Simulation summary

n = 2 Ruddlesden–Popper Sr₃Ti₂O₇
functional: G0W0+BSE
binding energy of the lowest direct exciton: 0.488 eV
energy of the lowest bright exciton: 3.571 eV
refractive index at 589 nm with excitons: 2.242

tetragonal V₂Ir₃Al (P4/mmm)
functional: optB88-vdW
calculated band gap: 0.00 eV

rhombohedral Hf₂CSn (R3̄m)
functional: r2SCAN+SOC
density of states within about 0.2 eV of the Fermi level: 0.446 states/eV per atom
mean Fermi velocity: 5.569 10⁵ m/s

monoclinic Ba₂Ga₂O₅ (C2/m)
functional: r2SCAN meta-GGA
density: 6.076 g/cm³
mean distance to the nearest neighbour: 2.041 Å
lattice constant a: 10.79 Å
lattice constant b: 4.037 Å
lattice constant c: 6.368 Å
β of the conventional cell: 103.1 °